First-principles data

Nb₂Co₃Sn₂ [R3m] was studied in PBEsol, where its ΔHf equals -0.22 eV atom⁻¹.